Within ωB97M-V with measured sublimation enthalpies, the reaction Mo(N(CH3)2)4(g) + 8/3 NH3(g) → Mo(s) + 10/3 N2(g) + 8 CH4(g) (remark: this method missed its lab check) is found to have a ΔH_298K for the reaction of -6.03 eV.